First-principles data

Compound & Symmetry & System & Method & Remark & Result \\
\hline
Mo₄S₄SeTe₃ & Cm & neutral Te on the Mo site (next to 4 S and 2 Te), 24-atom host supercell, chemical potentials taken from the elemental phases & LDA & doubtful: it includes the strain energy of another functional's geometry & formation energy 4.55 eV \\
Hf₄Rh₃Ru & I4/mmm & - & HSE06 & doubtful: it includes the strain energy of another functional's geometry & formation energy -0.98 eV per atom \\
γ-O₂Te & - & vanadium at the Te position, substitution level 1/8 & MVS & - & net spin moment of the cell 0.999 μB; largest spin moment on one atom 0.953 μB \\
Co₄Ni₄Pt(110) slab & I4/mmm & 15.9-Å-thick slab & PBEsol & - & work function 4.98 eV \\